Computed values

Crystal; Case; Theory; Remark; Result
initially bare Al(110), after adsorbing 8.9 F per nm²; reaction 1/2 F2(g) → F(surface), 0.90 nm² cell; RPBE//r2SCAN+rVV10; "r2SCAN+rVV10 missed its lab check; a rebuilt layer, which a real surface needn't reach"; "mean reaction energy between zero coverage and this coverage -4.26 eV; ΔEr averaged over the coverage interval starting at 6.7 nm⁻² and ending at this coverage -4.28 eV"
initially bare InP(110), after adsorbing 5.4 H per nm²; reaction 1/2 H2(g) → H(surface), 1.47 nm² cell; RPA@PBEsol//r2SCAN+rVV10; r2SCAN+rVV10 missed its lab check on metals; mean reaction energy between zero coverage and this coverage -0.13 eV